Calculated properties

We ran r2SCAN+rVV10 on BeHg₃S₄ (space group I4̄2m, no. 121) and found that its ρ_calc is 6.95 g/cm³, its ΔE vs. competing phases is 52 meV/atom and its crystal binding energy relative to isolated atoms is 2.74 eV atom⁻¹.

When BeMn₃Nb₂ (space group P6₃/mmc, no. 194) is calculated with DFT-r2SCAN, the ρ_calc is 7.31 g/cm³, the ΔE vs. competing phases is 15 meV/atom, the crystal binding energy relative to isolated atoms is 4.48 eV atom⁻¹ and the D(EF) is 0.76 per eV per atom.

We ran r2SCAN+rVV10 on PtTe₅TiY (space group P2₁/m, no. 11) and found that its magnetization M is 0.00 μB/atom.

We ran DFT-r2SCAN on C₂In₃ (space group P321, no. 150) and found that its magnetization M is 0.00 μB/atom.

Experiment gives LiBr (Fm-3m) a shear modulus of 15.02 GPa (NaCl structure, polycrystal, 298 K, Voigt-Reuss-Hill average of single-crystal constants, from single-crystal elastic constants) and a Young's modulus of 37.67 GPa (NaCl structure, polycrystal, 298 K, Voigt-Reuss-Hill average of single-crystal constants, from single-crystal elastic constants). When rock-salt LiBr (space group Fm-3m) is calculated with DFT-r2SCAN, the G is 19 GPa and the modulus of elasticity is 45 GPa.

When BiBrHg₃S₃Se (space group P6₃mc, no. 186) is calculated with r2SCAN+rVV10, the lowest Γ-point optical vibrational wavenumber is 22 cm^-1 and the max. Gamma-point phonon frequency (incl. LO/TO splitting) is 323 cm^-1.

We ran AMSET (on r2SCAN's bands) on I₂PtSr₂ (space group P3̄m1, no. 164) (light: sun, lifetime: 1, gap: HSE06, bands: semilocal) and found that its electron mobility in the cell is 23.6 cm² V⁻¹ s⁻¹ and its hole mobility (μh) of the cell's absorber is 9.4 cm² V⁻¹ s⁻¹.

When CMg₂N₂O (space group C2/m, no. 12) is calculated with r2SCAN+rVV10, the formation energy from the elements is -1.50 eV atom⁻¹.

When Al₃C₃Tm (space group P6₃/mmc, no. 194) is calculated with HSE06 under pressure (with r2SCAN's cells and pressures) (remark: 4f levels left out), the derivative of the minimum direct HSE06 bandgap with respect to ln V is 1.22 eV.

When B₆LiNa₅O₁₂ (space group C2, no. 5) is calculated with DFT-r2SCAN, the atomic volume is 10.5 Å³ per atom.

We ran r2SCAN+rVV10 on AlSiTeY (space group P3m1, no. 156) and found that its bulk modulus K is 67 GPa.

When Li2BaFeAlAs2P (space group Pmmn) (double counting: fixed, bands: r2scan, kelvin: 600) is calculated with r2SCAN+DMFT at 600 K with a fixed double counting, paramagnetic, the Eg (DMFT, paramagnetic) is 0.0 eV, the largest long-lived local moment of the paramagnet along a single axis from dynamical mean-field theory is 0.53 μB and the largest unscreened (instantaneous) local moment along one axis within DMFT is 1.89 μB.